formula  space group  system  lab value  theory  remark  electron work function [eV]
trigonal N2 Si1 W1  P3m1  (11-20) facet, 5.8 Å thin film  -  DFT-PBE  -  4.75
tetragonal tin copper oxide (SnCuO2)  P4mm  2D form, 2 monolayers  -  PBE+D3(BJ)+U  doubtful: the k-mesh, or the interpolation on it, may be too coarse  5.24
orthorhombic intermetallic AuIn4  Ccce  (110) facet, 11.3 Å thin film  -  DFT-PBEsol  -  4.14
orthorhombic intermetallic TiNiAl4  Amm2  (010) facet, 5.9 Å thin film  -  DFT-PBEsol  -  4.29
orthorhombic hafnium titanium niobium nitride (HfTiNbN3)  Imm2  (010) facet, 8.7 Å thin film  -  DFT-PBE  -  2.73
titanium gallium silicide (Ti2GaSi)  -  (010) slab, thickness: approx. 10 Å, indexing: ordered cell, substitution: Cd for outermost Ga  -  DFT-PBE  -  4.21
Pt2Si  I4/mmm  (100) surface, 7.9 Å film  Pt2Si (I4/mmm): work function 5.6 eV  DFT-PBEsol  -  5.29
rutile WO2  P42/mnm  (001) surface, 5.4 Å film  WO2 (P21/c): work function 4.95 eV  DFT-PBE  -  3.84